DFT results

PBEsol gives Pt$_2$CoSc$_3$ (P4/mmm, #123) (+0.75% biaxial strain in the (001) plane) (remark: doubtful) a magnetic moment of 0.06 μ_B/atom.